Simulation summary

| compound | space group | system | method | result |
|---|---|---|---|---|
| rhombohedral MgCd<sub>4</sub>S<sub>5</sub> (magnesium cadmium sulfide) | R3m, No. 160 | at 300 K | r²SCAN+rVV10 | Λ<sub>median</sub> of heat-carrying phonons 69 nm; median group speed of heat-conducting phonon modes 2.0 km s⁻¹; thermal-conductivity-weighted median phonon lifetime 35 ps |
| trigonal BaPtGeO<sub>6</sub> | P312, No. 149 | at 300 K | r2SCAN | κ<sub>ph</sub> 4.7 W/(m K); lattice thermal conductivity κ<sub>l</sub> in the absence of isotopic disorder 4.7 W/(m K); polycrystalline lattice thermal conductivity (100 nm grain size) 3.5 W/(m K); lattice contribution to the thermal diffusivity 2.2 mm²/s; constant-volume volumetric heat capacity ρc_v 2.16 MJ/(m³ K); heat-capacity-weighted mean anharmonic linewidth relative to frequency (%) 1.7 |